Calculated properties

Crystal; Symmetry; Functional; Result
orthorhombic Y3GaO6; Cmc2_1; a photodiode's simulation (drift-diffusion, with HSE06's gap and carriers and r²SCAN's spectrum); "efficiency-bandwidth product 0.00 GHz; quantum efficiency at a wavelength of 850 nm 0.00 %"
Y3AlO6; Cmc21; a photodiode's simulation (drift-diffusion, with HSE06's gap and AMSET on r²SCAN's bands); "efficiency-bandwidth product 0.00 GHz; quantum efficiency at a wavelength of 213 nm 0.00 %"
wurtsalt ZnZrN2; -; a photodiode's simulation (drift-diffusion, with HSE06's gap and AMSET on r²SCAN's bands); "efficiency-bandwidth product 0.00 GHz; quantum efficiency at a wavelength of 430 nm 0.00 %"
orthorhombic BeGeN2; Pna2_1; a photodiode's simulation (drift-diffusion, with HSE06's gap and carriers and r²SCAN's spectrum); efficiency-bandwidth product 0.00 GHz
tetragonal ZnIn2GeN4; I-42m; a photodiode's simulation (drift-diffusion, with HSE06's gap and carriers and r²SCAN's spectrum); efficiency-bandwidth product 0.00 GHz
ilmenite-type CaSnO3; -; a photodiode's simulation (drift-diffusion, with HSE06's gap and AMSET on r²SCAN's bands); efficiency-bandwidth product 0.00 GHz
Cu2HgSiS4; Pmn21; a photodiode's simulation (drift-diffusion, with HSE06's gap and carriers and r²SCAN's spectrum); "efficiency-bandwidth product 0.00 GHz; quantum efficiency at a wavelength of 980 nm 0.00 %"
rhombohedral Mg3MoO6; R3; a photodiode's simulation (drift-diffusion, with HSE06's gap and carriers and r²SCAN's spectrum); "efficiency-bandwidth product 0.00 GHz; quantum efficiency at a wavelength of 850 nm 0.00 %"